At the DFT (r2SCAN) level, HfCuSiAs (P4/nmm) shows a superconducting temperature at other mu star (0.10) of 0.00 K and a superconducting temperature at other mu star (0.16) of 0.00 K.
At the DFT (r2SCAN) level, cobalt arsenic sulfide (Pmn2₁) shows a rms displacement along one axis at 0 K (Co) of 0.035 Å, a rms displacement along one axis at 0 K (As) of 0.035 Å and a rms displacement along one axis at 0 K (S) of 0.042 Å.
According to r²SCAN+U, manganese hexafluorosilicate (R3̄) (T = 300 K) has a frequency below which heat is carried (50%) of 49 cm-1 and a frequency below which heat is carried (90%) of 221 cm-1.
According to r²SCAN+rVV10, Cs₃Mg₂Cl₇ (I4/mmm) (T = 300 K) has a median free path (heat carriers) of 8.3 nm, a median speed (heat carriers) of 2.0 km/s and a median lifetime (heat carriers) of 4.4 ps.
According to r²SCAN+rVV10, CaHfSe₃ (P6₃/mmc) (remark: has imaginary modes; without LO-TO splitting) has a highest zone-center phonon of 257 cm⁻¹.
According to HSE06 with spin–orbit coupling, conduction electrons in CuAlTeS (Cc) has a Seebeck coefficient at 900 K (doping 1e+18 per cm³) of -639 μV/K, a Seebeck coefficient at 900 K (doping 1e+19 per cm³) of -442 μV/K, a Seebeck coefficient at 900 K (doping 1e+20 per cm³) of -252 μV/K and a Seebeck coefficient at 900 K (doping 1e+21 per cm³) of -104 μV/K.
According to PBEsol with spin–orbit coupling, MoPd₂Au (P4/mmm) has an electron phonon coupling lambda of 0.37, a three lowest branches share of lambda of 46 %, a superconducting temperature of 0.14 K, a superconducting temperature anisotropic of 2.0 K, a superconducting temperature by McMillan's formula of 0.16 K and a superconducting temperature by Allen and Dynes formula of 0.16 K.
According to HSE06 with spin–orbit coupling, CuAl₂AsSe₂ (I4̄m2) has a undoped conductivity over relaxation time (900 K) of 8.2e-05 ×10¹⁸ per Ω m s.
At the hybrid DFT (HSE06) level, double perovskite barium indium tantalate shows an electronic permittivity of 4.15, a refractive index of 2.04, a birefringence of 0.000, a reflectance below the gap of 0.117 and an electronic polarisability of 17.5 Å³ per formula unit.
At the r²SCAN with spin–orbit coupling level, holes in the valence band of lithium peroxide (P6̄m2) shows a Seebeck coefficient at 900 K (doping 1e+18 per cm³) of 837 μV/K, a Seebeck coefficient at 900 K (doping 1e+19 per cm³) of 639 μV/K, a Seebeck coefficient at 900 K (doping 1e+20 per cm³) of 441 μV/K and a Seebeck coefficient at 900 K (doping 1e+21 per cm³) of 249 μV/K.
At the DFT (r2SCAN) level, La₂O(CN₂)₂ (C2/c) (T = 300 K) shows a frequency below which heat is carried (50%) of 53 cm-1 and a frequency below which heat is carried (90%) of 127 cm-1.
At the r²SCAN+rVV10 level, TlTbTe2 (R-3m) shows an isochoric specific heat at 298 K of 0.159 J/(g K).
According to r²SCAN with spin–orbit coupling, hexagonal tungstic oxide (P6₃/mcm) has a undoped Seebeck coefficient with scattering by density of states (900 K) of -803 μV/K.
According to HSE06 with spin–orbit coupling, holes in the valence band of monoclinic silicon pyrophosphate (remark: The holes are so heavy that they may hop rather than move in bands, which the calculation assumes) has a Seebeck coefficient at 300 K (doping 1e+18 per cm³) of 724 μV/K, a Seebeck coefficient at 300 K (doping 1e+19 per cm³) of 525 μV/K, a Seebeck coefficient at 300 K (doping 1e+20 per cm³) of 328 μV/K and a Seebeck coefficient at 300 K (doping 1e+21 per cm³) of 147 μV/K.
According to r²SCAN+U, α-nickel diphosphate has a highest phonon frequency of 1240 cm-1, a highest longitudinal phonon frequency at gamma of 1240 cm-1, a mean phonon frequency of 498 cm-1, a Debye temperature of the mean phonon frequency of 955 K, a widest phonon gap of 192 cm-1 and a zero point energy of 92.6 meV/atom.
At the r²SCAN with spin–orbit coupling level, holes in LaBiO4 (I41/a) shows a Seebeck coefficient at 600 K (doping 1e+18 per cm³) of 826 μV/K, a Seebeck coefficient at 600 K (doping 1e+19 per cm³) of 628 μV/K, a Seebeck coefficient at 600 K (doping 1e+20 per cm³) of 430 μV/K and a Seebeck coefficient at 600 K (doping 1e+21 per cm³) of 231 μV/K.